First-principles data

Ag3Al3Zn2 in P-1
functional: DFT-r2SCAN
absorption of a small sphere in water (400 to 700 nm): 11 μm²/μm³
absorption of a small sphere in water (700 to 1350 nm): 2.0 μm²/μm³

cubic perovskite H3PdSr
functional: DFT-r2SCAN
absorption of a small sphere in water (400 to 700 nm): 46 μm²/μm³
absorption of a small sphere in water (700 to 1350 nm): 5.1 μm²/μm³